When Hf2ZrVSe8 (space group P-3m1) is calculated with r2SCAN+rVV10, the density of states within about 0.4 eV of the Fermi level is 0.246 states/eV per atom, the spin polarisation near the Fermi level is 64.52 % and the largest spin moment on one atom is 1.522 μB.
We ran PBE on β-Y2Si2O7 (space group C2/m) (+1% uniaxial strain along [010]) (remark: without LO-TO splitting) and found that its highest zone-center phonon frequency is 1045 cm⁻¹.
We ran PET-MAD-S 1.6 (machine-learned potential) on GeZrO4 (space group Cmmm, orthorhombic) (+2% [010] uniaxial strain) and found that its energy relative to the unstrained cell is 6.197 meV/atom and its uniaxial stress, positive in tension is 8.648 GPa.
When inverse perovskite Sr3SnO (-2% [110] uniaxial strain) is calculated with PBE, the theoretical band gap is 0.00 eV.
When Zn8S2Se3Te3 (space group Pm, monoclinic) (-3% biaxial strain parallel to (001)) is calculated with PBE0@PBE, the theoretical band gap is 1.88 eV.
We ran r2SCAN on H4MnO2Br2 (space group C2/m, monoclinic) (uniaxially strained by +3% along [010], zero transverse strain) (remark: not the ground state) and found that its hole mass (harmonic mean over directions) is 1.537 m_e, its largest spin moment on one atom is 4.549 μB, its energy relative to the unstrained cell is 1.139 meV/atom and its uniaxial stress, positive in tension is 1.073 GPa.
When Sc2AgGeN4 (space group P-6m2, hexagonal) is calculated with SCAN (remark: doubtful), the density of states within about 0.2 eV of the Fermi level is 0.176 states/eV per atom.
When Sn2AsF (space group Pmn21, orthorhombic) is calculated with LDA (remark: doubtful: the gap is so narrow that the bands may be inverted), the mean electron effective mass is 0.18 electron masses.